Task: estimate the r²SCAN result for CSc4Se2 [Cmmm].
Answer: stiffness matrix element C11 92.5 GPa, stiffness matrix element C12 41.9 GPa, stiffness matrix element C13 47.1 GPa, stiffness matrix element C22 150 GPa, stiffness matrix element C23 21.9 GPa and stiffness matrix element C33 167 GPa

Q: What does r2SCAN+rVV10 give for BaSe4SnSr2 [Imma]?
A: The stiffness matrix element C11 is 80.7 GPa, the stiffness matrix element C12 is 44.2 GPa, the stiffness matrix element C13 is 14.7 GPa, the stiffness matrix element C22 is 81.2 GPa, the stiffness matrix element C23 is 14.8 GPa and the stiffness matrix element C33 is 111 GPa.

Task: estimate the r2SCAN+rVV10 result for C24H24B2O6 [P-1].
Answer: stiffness matrix element C24 25.4 GPa, stiffness matrix element C25 5.2 GPa, stiffness matrix element C26 5.1 GPa, stiffness matrix element C34 13.0 GPa, stiffness matrix element C35 2.8 GPa and stiffness matrix element C36 5.2 GPa

Task: estimate the r2SCAN+rVV10 result for BaCsNbS4 [P2_1/m].
Answer: stiffness matrix element C44 7.4 GPa, stiffness matrix element C55 9.6 GPa, stiffness matrix element C66 4.1 GPa, stiffness matrix element C15 -11.2 GPa, stiffness matrix element C25 -1.2 GPa and stiffness matrix element C35 0.2 GPa

Q: What does r2SCAN+rVV10 give for InTe3Y [Ama2] (remark: elastically unstable)?
A: The stiffness matrix element C44 is -6.0 GPa, the stiffness matrix element C55 is 16.1 GPa and the stiffness matrix element C66 is 11.7 GPa.

Task: estimate the r²SCAN result for F6S2SnZn3 [P-3m1].
Answer: stiffness matrix element C11 90.8 GPa, stiffness matrix element C12 35.4 GPa, stiffness matrix element C13 29.3 GPa, stiffness matrix element C33 53.5 GPa, stiffness matrix element C44 26.1 GPa and stiffness matrix element C14 0.9 GPa

Task: estimate the r²SCAN result for AgCuGa [C2/m].
Answer: stiffness matrix element C46 -11.0 GPa

Task: estimate the r2SCAN+U result for SrBiMnFeO6 [R3].
Answer: stiffness matrix element C11 281 GPa, stiffness matrix element C12 124 GPa, stiffness matrix element C13 84.1 GPa, stiffness matrix element C33 255 GPa, stiffness matrix element C44 85.4 GPa and stiffness matrix element C14 12.1 GPa

Q: What does r²SCAN give for Co2La2Si [C2/c]?
A: The stiffness matrix element C11 is 113 GPa, the stiffness matrix element C12 is 46.9 GPa, the stiffness matrix element C13 is 69.0 GPa, the stiffness matrix element C22 is 106 GPa, the stiffness matrix element C23 is 74.6 GPa and the stiffness matrix element C33 is 133 GPa.

Q: What does r²SCAN give for GeSc5Se5 [C2/m]?
A: The stiffness matrix element C46 is -0.3 GPa.

Task: estimate the r²SCAN result for Ti4Pd3Cu4 [Immm].
Answer: stiffness matrix element C11 188 GPa, stiffness matrix element C12 170 GPa, stiffness matrix element C13 102 GPa, stiffness matrix element C22 197 GPa, stiffness matrix element C23 140 GPa and stiffness matrix element C33 257 GPa

Q: What does r²SCAN give for GaIr3La4 [Pmm2]?
A: The stiffness matrix element C11 is 108 GPa, the stiffness matrix element C12 is 66.4 GPa, the stiffness matrix element C13 is 64.4 GPa, the stiffness matrix element C22 is 106 GPa, the stiffness matrix element C23 is 71.3 GPa and the stiffness matrix element C33 is 89.5 GPa.

Q: What does r²SCAN give for AuBaIn4 [Cmcm]?
A: The stiffness matrix element C11 is 84.3 GPa, the stiffness matrix element C12 is 27.7 GPa, the stiffness matrix element C13 is 46.6 GPa, the stiffness matrix element C22 is 89.6 GPa, the stiffness matrix element C23 is 19.6 GPa and the stiffness matrix element C33 is 72.5 GPa.

Task: estimate the r2SCAN+rVV10 result for La3AgN [Cmcm].
Answer: stiffness matrix element C44 9.1 GPa, stiffness matrix element C55 23.0 GPa and stiffness matrix element C66 15.0 GPa

Task: estimate the r²SCAN result for Mg4Sc [R-3m] (remark: elastically unstable).
Answer: stiffness matrix element C11 69.3 GPa, stiffness matrix element C12 36.4 GPa, stiffness matrix element C13 15.2 GPa, stiffness matrix element C33 97.5 GPa, stiffness matrix element C44 10.0 GPa and stiffness matrix element C14 -13.4 GPa

Q: What does r²SCAN give for CoNiY3 [C2/m]?
A: The stiffness matrix element C11 is 97.5 GPa, the stiffness matrix element C12 is 49.2 GPa, the stiffness matrix element C13 is 36.9 GPa, the stiffness matrix element C22 is 84.3 GPa, the stiffness matrix element C23 is 38.2 GPa and the stiffness matrix element C33 is 81.1 GPa.